At the r2SCAN ΔSCF level, an amorphous mixed oxide of indium, gallium and zinc in the atomic proportions 3:2:1 (in the absence of defects) (remark: such values missed their lab check; a learned potential made the glass) shows a shift of the mean binding-energy separation EB(O 1s) − EB(Ga 2p) from its crystalline β-Ga2O3 value, mean of 8 quenched samples of -0.36 eV, a minimum over 8 quenched samples of the shift in mean BE(O 1s) − BE(Ga 2p) from crystalline β-Ga2O3 of -0.42 eV, a change in the mean O 1s − Ga 2p binding-energy difference relative to crystalline β-Ga2O3, highest of 8 quenched samples of -0.28 eV, a 1σ spread of the change in the mean binding energy difference (O 1s − Ga 2p) across 8 quenched samples of 0.05 eV, a shift in mean EB(O 1s) − EB(In 3d) with respect to crystalline In2O3, mean over 8 quenched samples of 0.09 eV and a shift in mean EB(O 1s) − EB(In 3d) with respect to crystalline In2O3, lowest of 8 quenched samples of 0.01 eV.

According to HSE06 ΔSCF on r2SCAN geometries, amorphous gallium-zinc oxide (1:2 Ga:Zn) (quenched structure 6, no defects) (remark: such values missed their lab check; a learned potential made the glass) has an avg. O 1s − Ga 2p BE separation shift (sample minus β-Ga2O3 crystal) of -0.18 eV and a change in the average core-level separation Eb(O 1s) − Eb(Zn 2p) compared with the ZnO crystal of -0.19 eV.